Crystal, System, Functional, Remark, "Free-surface segregation energy from its most stable form, off the lattice sites beside an empty Co site, in bulk CoSi2 (negative if bound) (solute left where the cleavage finds it) [eV]"
Ta on the Co site at the Σ11 (113)[1-10] symmetric tilt grain boundary in fluorite CoSi2, 1 solute atom per 0.94 nm², DFT (r2SCAN), not checked against measurements; the host has moments that may be an artifact; the fracture surfaces are metastable, -1.06